DFT results

r²SCAN run on intermetallic VRhIr (space group Cmcm, #63) finished: smallest rhodium–rhodium separation d_min = 2.62 angstrom, distance between the nearest vanadium and iridium atoms = 2.64 angstrom
r²SCAN run on intermetallic Sr2MgAu2Zn (space group Ibam, #72) finished: distance between the nearest gold and zinc atoms = 2.72 angstrom, distance between the nearest magnesium and gold atoms = 2.77 angstrom, distance between the nearest strontium and gold atoms = 3.23 angstrom
r²SCAN run on KBeCrS3 (potassium beryllium chromium sulfide) (space group Cmcm, #63) finished: distance between the nearest beryllium and sulfur atoms = 2.07 angstrom, distance between the nearest chromium and sulfur atoms = 2.43 angstrom, distance between the nearest potassium and sulfur atoms = 3.18 angstrom
r²SCAN run on Y2Pt3AuGa4 (space group P-4m2) finished: distance between the nearest platinum and gallium atoms = 2.42 angstrom, distance between the nearest gold and gallium atoms = 2.55 angstrom, distance between the nearest yttrium and platinum atoms = 3.20 angstrom
r²SCAN run on ErWO4Cl (space group C2/m, #12) finished: distance between the nearest tungsten and oxygen atoms = 1.75 angstrom, distance between the nearest erbium and oxygen atoms = 2.25 angstrom, distance between the nearest erbium and chlorine atoms = 2.69 angstrom
r²SCAN+U run on Rb2CuPu3O12 (space group P-1) finished: distance between the nearest plutonium and oxygen atoms = 1.81 angstrom, distance between the nearest copper and oxygen atoms = 1.90 angstrom, distance between the nearest rubidium and oxygen atoms = 3.01 angstrom
r²SCAN+rVV10 run on Pu2HCl8 (space group P-1) finished: distance between the nearest hydrogen and chlorine atoms = 1.55 angstrom, distance between the nearest plutonium and chlorine atoms = 2.69 angstrom
r²SCAN run on intermetallic Sc3NiRu2Sn3 (space group P-62m, #189) finished: distance between the nearest nickel and tin atoms = 2.61 angstrom, distance between the nearest ruthenium and tin atoms = 2.76 angstrom, distance between the nearest scandium and ruthenium atoms = 2.85 angstrom
r²SCAN run on intermetallic Y3Pd2Ga (space group P4/mmm, #123) finished: distance between the nearest yttrium and palladium atoms = 3.01 angstrom, distance between the nearest yttrium and gallium atoms = 3.09 angstrom
r²SCAN run on intermetallic Ce3Sn7 (space group Cmmm, #65) finished: smallest tin–tin separation d_min = 3.01 angstrom, distance between the nearest cerium and tin atoms = 3.25 angstrom
r²SCAN+rVV10 run on Ca2CuZn2Sb3 (space group P63/mmc) finished: distance between the nearest copper and antimony atoms = 2.55 angstrom, distance between the nearest zinc and antimony atoms = 2.68 angstrom, distance between the nearest calcium and antimony atoms = 3.19 angstrom
r²SCAN run on DyRu4B4 (space group I41/acd) finished: smallest boron–boron separation d_min = 1.80 angstrom, distance between the nearest ruthenium and boron atoms = 2.12 angstrom, distance between the nearest dysprosium and ruthenium atoms = 2.91 angstrom